First-principles data

## Pd12GaTe20Cl3 in P-3m1, No. 164, (0001)-oriented surface
r²SCAN+rVV10 results
surface energy per unit area: 0.06 J/m^2

## Mn6Ge in P-1
DFT-r2SCAN results
volume: 14.4 A^3/atom

## BiCu6O8 in Fm-3m, No. 225, (111)-oriented surface, slab: large
RPBE results
ΔE_O (RPBE): 2.64 eV
RPBE adsorption energy of OOH: 3.82 eV
O adsorption energy minus OOH adsorption energy (RPBE): -1.18 eV

## Cs2SrO2 in R-3m
DFT-r2SCAN results
total magnetic moment per atom: 0.00 μ_B/atom

## Sr3InNb8O16 in P21/m
DFT-r2SCAN results
ρ: 5.84 g cm⁻³
energy relative to the most stable decomposition products: 51 meV per atom
atomization energy per atom: 6.47 eV per atom
density of states at the Fermi energy: 0.08 per eV per atom

## Fe7Si3O10(OH)8 in P1, No. 1
r²SCAN+U+rVV10 results
exfoliation energy (E_exf): 55.9 meV/Å²

## Cu6Au3Be2Zn4 in Immm, No. 71
DFT-r2SCAN results
E_form: -0.10 eV per atom

## KCu2PS4 in I-42m, No. 121
HSE06+D3 results
total magnetic moment per atom: 0.00 μ_B/atom